When STeV [No. 10] (spins alternating (010) planes) is calculated with HSE06+D3(BJ), the average volume per atom is 20 Å3/atom.